CV2 (space group No. 164) by HISS (remark: without LO-TO splitting) => highest zone-center phonon 736 cm⁻¹
Hg4Ag3 (space group No. 139) by PET-OMat-S (machine-learned potential) (remark: without LO-TO splitting) => highest zone-center phonon 125 cm⁻¹
Zn2AlBiO6 (space group No. 146) by SevenNet-l3i5 (machine-learned potential) => shear modulus (Hill average) 68.17 GPa, Young's modulus (Hill average) 179.8 GPa, elastic constant C11 283.9 GPa, elastic constant C12 135.3 GPa, elastic constant C13 106.8 GPa, elastic constant C33 237.1 GPa
FeAuBi3 (space group P21/m) by HISS (remark: doubtful) => density of states within about 0.2 eV of the Fermi level 0.326 states/eV per atom
AgMg2AlO4 (space group I-42m) by hybrid DFT (HSE06) => calculated band gap 2.69 eV
phase III potassium nitrate by DFT (PBEsol) (remark: without LO-TO splitting) => highest zone-center phonon 1380 cm⁻¹
In2GaAlP3Sb (space group No. 8) by SG4 => energy of mixing from In3AlP3Sb and Ga3AlP3Sb in the R3m structure 10.70 meV/atom
Cu3Te2 (space group No. 99) by MS1 => density of states within about 0.2 eV of the Fermi level 0.360 states/eV per atom
TeSO6 (space group No. 148) by PET-MAD-S 1.6 (machine-learned potential) => volume 9.5 Å³ per atom
BaPt2In (space group R-3m) by DFT (LDA) => density of states within about 0.2 eV of the Fermi level 0.424 states/eV per atom, mean Fermi velocity 5.493 10⁵ m/s
gallium oxide (Ga2O3) (space group No. 148) by hybrid DFT (HSE06) => calculated band gap 4.62 eV; vs expt.: Ga2O3 (phase not stated): band gap 4.6 eV (probably optical gap)
Fe4AsP (space group No. 74) by SevenNet-l3i5 (machine-learned potential) (remark: not the ground state) => formation energy -0.31 eV per atom